{"formula": "free-standing (100) slab of polar orthorhombic (Pca21) Hf0.5Zr0.5O2 with 6 cation layers", "case": "polar axis c, Hf and Zr in alternate planes, with 1 × (3 O replaced by 2 N) on each face per 26 Å² cell", "xc": "r2SCAN+rVV10", "remark": "not checked against measurements", "Δd_2,3/d_bulk (cation layers counted from the positive-polarization face) [%]": -1.0, "Δd_3,4/d_bulk (cation layers counted from the positive-polarization face) [%]": 0.2}